* VNi5Cu2 (space group I4/mmm): HSE06 (remark: doubtful: it includes the strain energy of another functional's geometry) E_f -0.01 eV/atom
* ScMnGe (space group P4/nmm): MS-PBEl (remark: doubtful: it includes the strain energy of another functional's geometry) E_f -0.61 eV/atom